Crystal & System & Method & Result \\
\hline
NaCl-type ScC & - & DFT-LDA & density of states within about 0.2 eV of the Fermi energy 0.668 states/eV per atom; average v_F 5.903 10⁵ m/s \\
TaMoSe4 & free-standing 2D crystal, biaxially strained in plane by +2.4% & GGA-PBEsol & E_vac − E_F 5.5 eV \\